(101) face of α-cristobalite (SiO2) bearing 4.9 single silanols (≡Si–OH) per square nanometre, reaction O-Si(NCO)3* + NH3 → O-Si(NCO)2(NH2)* + HNCO (co-reactant's ligand exchange; following O-H* + Si(NCO)4 → O-Si(NCO)3* + HNCO; the grafted Si is bonded to one O of the surface), lateral cell size 1.63 nm²; r2SCAN+rVV10 (remark: other bonds change too; the reference surface relaxed to a lower form); computed final-state band gap Eg of the thin slab (with surface states, without any gas-phase product): 6.17 eV